r2SCAN+rVV10 gives C8H7CdFO6 [P-1] an electron effective mass parallel to the layers of 5.5 m_e, a conduction-band density-of-states effective mass of 7.5 m_e, an effective density of states in the conduction band at 300 K of 5.2e+20 cm⁻³, a splitting between the lowest and second-lowest conduction bands of 0.12 eV, a valence-band hole effective mass of 30 m_e and a hole density-of-states effective mass of 15 m_e. r2SCAN meta-GGA gives UIr3B2 [P6/mmm] an E_form of -0.61 eV/atom. r2SCAN meta-GGA predicts that the Mg-Rh-Zn compound MgRh3Zn2 [P4/mmm] has an imaginary dielectric function ε_2 (interband only) at 3 eV of 11 and an imaginary dielectric function ε_2 (interband only) at 5 eV of 4.9. r2SCAN + SOC gives W3MoSe4S4 [P3m1] a r2SCAN band gap with spin-orbit coupling of 0.42 eV. r2SCAN meta-GGA predicts that Mn2Co4GaSi (manganese cobalt gallium silicide) [R-3m] has a mean Bader atomic volume of manganese of 9.8 Å3, a mean Bader atomic volume of cobalt of 11.6 Å3, a mean Bader atomic volume of gallium of 11.5 Å3 and a mean Bader atomic volume of silicon of 11.6 Å3. r2SCAN+rVV10 predicts that C16H16N2O2 [P-1] has a C 2p orbital occupancy per atom of 2.8, a mean energy of the filled carbon 2p states measured from the valence band edge of -5.35 eV, a H 1s orbital occupancy per atom of 0.7, a mean energy of the filled hydrogen 1s states measured from the valence band edge of -6.04 eV, an O 2p orbital occupancy per atom of 4.1 and a mean energy of the filled oxygen 2p states measured from the valence band edge of -5.06 eV. r2SCAN meta-GGA predicts that the Ba-Au-Zn compound Ba4AuZn3 [Pmm2] has a reflectance dip wavelength of 400 nm and a reflectivity at the dip of 33 %. r2SCAN+U gives K3PuNb2O9 (potassium plutonium niobium oxide) [P-3m1] a mean Bader charge on potassium atoms of 0.84 e, a mean Bader charge on plutonium atoms of 2.66 e, a mean Bader charge on niobium atoms of 2.88 e and a mean Bader charge on oxygen atoms of -1.22 e. r2SCAN+rVV10 gives La4PtTeSe2 [P2/m] an elastic modulus c46 of 13.4 GPa. r2SCAN meta-GGA gives the Ca-Ni-Sn compound Ca2NiSn2 [C2/m] (remark: metallic, and in good metals electrons carry most of the heat) a B/G ratio of 1.79, a longitudinal acoustic velocity of 4.39 km s⁻¹, a S-wave velocity V_S of 2.48 km s⁻¹, a v_m of 2.76 km s⁻¹, a T_D of 283 K and a theoretical minimum κ_L of 0.62 W m⁻¹ K⁻¹. r2SCAN + SOC gives KCuThSeS2 [Cmcm] a spin splitting of the valence band of 0.00 meV, a VB spin-splitting coefficient α of 0.00 eV Å, a spin-orbit-induced spin splitting in the conduction band of 0.00 meV and a conduction-band spin-splitting constant α of 0.00 eV Å. r2SCAN meta-GGA predicts that the Cr-Pd-Ag compound Cr3Pd12Ag [P4/mmm] has a mean Bader charge on chromium atoms of 1.03 e, a mean Bader charge on palladium atoms of -0.27 e and a mean Bader charge on silver atoms of 0.14 e. r2SCAN meta-GGA gives the Ni-Pt-Ga compound Ni6Pt5Ga [Immm] a magnitude of the Ni spin magnetic moment with spin-orbit coupling of 0.83 Bohr magnetons and a total spin magnetic moment with spin-orbit coupling of 6.06 μB per formula unit. r2SCAN meta-GGA predicts that Mn2Pd4GaSb (manganese palladium gallium antimonide) [R-3m] has a PDOS(E_F) of manganese 3d orbitals per eV per atom of Mn of 0.26, a PDOS(E_F) of palladium 4d orbitals per eV per atom of Pd of 0.24, a PDOS(E_F) of gallium 4s orbitals per eV per atom of Ga of 0.067, a PDOS(E_F) of gallium 4p orbitals per eV per atom of Ga of 0.57, a PDOS(E_F) of antimony 5s orbitals per eV per atom of Sb of 0.10 and a PDOS(E_F) of antimony 5p orbitals per eV per atom of Sb of 0.36. r2SCAN+U gives CsFe(HPO4)F2 [C2221] a nearest-neighbour H–O distance of 1.00 Å, a nearest-neighbour P–O distance of 1.53 Å, a nearest-neighbour H–F distance of 1.54 Å, a nearest-neighbour Fe–F distance of 1.93 Å, a nearest-neighbour Cs–O distance of 2.99 Å and a nearest-neighbour Cs–F distance of 3.11 Å. r2SCAN meta-GGA gives the 119Sn Mössbauer spectrum of Pt2GaSn [P21/m] a chemical isomer shift of tin relative to SnO2 or CaSnO3 of 1.76 mm/s, a quadrupole splitting (QS) at the Sn site of -0.67 mm/s, an EFG tensor eigenvalue V_zz for Sn of 7.90 ×10²¹ V/m² and a Sn-site field-gradient asymmetry parameter of 0.41. r2SCAN meta-GGA predicts that Cs3Te2OF10 [I4/mmm] has a formation energy relative to the convex hull of 87 meV atom⁻¹, a cohesion energy of 3.57 eV/atom, a calculated density of 4.00 g/cm^3 and a ΔE_f with SOC of -2.418 eV/atom. r2SCAN meta-GGA gives the Rh-Pt compound Rh7Pt2 [P-31m] a mean Bader atomic volume of rhodium of 13.7 Å3 and a mean Bader atomic volume of platinum of 15.5 Å3. r2SCAN meta-GGA predicts that the Zr-Co-Ga compound Zr2Co3Ga5 [Ibam] has a volume per atom of 15.0 Å^3/atom. r2SCAN meta-GGA predicts that the Co-Cu-Ga compound Co3CuGa4 [P4/mmm] has a mean Bader atomic volume of cobalt of 12.0 Å3, a mean Bader atomic volume of copper of 12.6 Å3 and a mean Bader atomic volume of gallium of 11.9 Å3. r2SCAN+rVV10 predicts that Sc3I7Cl [Cm] has a mean Bader charge on scandium atoms of 1.74 e, a mean Bader charge on iodine atoms of -0.63 e and a mean Bader charge on chlorine atoms of -0.79 e. r2SCAN meta-GGA predicts that SrBe2Si2O7 [Pmn2_1] has a c-axis hole effective mass of 2.8 m_e, a m_h* along a of 3.8 m_e and a b-axis hole mass m_h,b of 8.6 m_e. r2SCAN meta-GGA gives TiZn13 [C2/m] a CIE L* of 85, an a* of 0.00, a yellowness (b*) of -1 and a C*_ab of 1. r2SCAN shifted to the HSE06 gap predicts that Fr2RbScF6 (francium rubidium scandium fluoride) [Fm-3m] has a threshold energy for direct absorption of 10 per micrometer of 9.18 eV, a direct optical absorption coefficient α at λ = 589 nm of 0.00 per μm and an ideal solar cell efficiency for a 0.5 μm thick absorber with direct absorption only of 0.0 %.